Simulation summary

amorphous InGaZnO4 with 6.9 OH per nm², band of the bend of OH bonded to Ga and In (the lower in wavenumber of 2 such; one mode per cell) at the reacting site after the step O-H* + SiH3(NiPr2) → O-SiH3* + HNiPr2, 1.2 nm² cell by DFT (PBEsol) (remark: not checked against measurements; one small patch, and a learned potential made the glass; the product may have lower forms; less sure, as it couples to atoms that were held) → infrared intensity I⊥ (per cell, field perpendicular to the surface plane) 11 km/mol
Si(110) surface with all other sites capped by H, band of the Si-H stretch of SiH bonded to three Si (one mode per cell) beside the reacting site before the step SiH3CH3(g) → SiH2CH3* + H* (at two bonded surface atoms (bare Si and bare Si)), computational cell 1.3 nm² in area by DFT (PBEsol) (remark: not checked against measurements; rough, from few k-points) → IR intensity per cell summed over both in-plane directions 54 km/mol
α-cristobalite SiO2(101) with 4.9 single silanols per nm², band of the O-H stretch of weakly hydrogen-bonded OH bonded to Si (mixed with the O-H stretch of OH bonded to Si; the higher in wavenumber of 2 such; one mode per cell) at the reacting site after the step O-SiMe3* + AlMe3 → O-AlMe2* + SiMe4 (earlier: SiMe3(NMe2) binds at O-H and loses NMe2 as HNMe2), 1.6 nm² cell by r²SCAN+rVV10 (remark: not checked against measurements; the product may have lower forms) → infrared intensity I⊥ (per cell, field perpendicular to the surface plane) 32 km/mol
(0001)-oriented β-Si₃N₄ with 6.0 NH₂ and 6.0 NH surface species per nm², band of the wag of NH2 bonded to Hf (mixed with the bend of NH bonded to Hf and Si; one mode per cell) at the reacting site after the step N-H* + N-Hf(NH2)3* → (N)2Hf(NH2)2* + NH3 (earlier: HfCl4 binds at N-H and loses Cl as HCl, then NH3 replaces the grafted group's Cl with NH2, releasing HCl (three times)), computational cell 1.5 nm² in area by rev-vdW-DF2 (remark: not checked against measurements; the product may have lower forms; less sure, as it couples to atoms that were held) → infrared intensity I⊥ (per cell, field perpendicular to the surface plane) 1.4 km/mol
Ru(0001) covered by a quarter monolayer of hcp-hollow O in a (2×2) structure, band of the C-H stretch of CH3 bonded to C (the lower in wavenumber of 2 such; one mode per cell) at the reacting site after the step ZnEt2 → ZnEt* + Et*, computational cell 1.0 nm² in area by DFT (PBEsol) (remark: not checked against measurements; the product may have lower forms) → infrared intensity I⊥ (per cell, field perpendicular to the surface plane) 5.8 km/mol
pristine α-Al₂O₃(0001), band of the rock of CH3 bonded to Si (mixed with the antisymmetric Si-C stretch of CH3 bonded to Si; the 2nd highest in wavenumber of 4 such; one mode per cell) at the reacting site after the step SiMe3Cl → SiMe3* + Cl*, computational cell 1.4 nm² in area by r²SCAN+rVV10 (remark: not checked against measurements; other bonds also changed, which the equation doesn't show; the product may have lower forms) → infrared intensity I⊥ (per cell, field perpendicular to the surface plane) 0.7 km/mol